First-principles data

SiO2 (silica) in Cc, no. 9, (010) surface plane, film thickness 13.1 Å
functional: PBE+D3
remark: doubtful: it includes the strain energy of another functional's geometry
surface energy: 1.88 J/m^2
measured: SiO2 (phase not stated): mean surface energy = 0.3 J/m²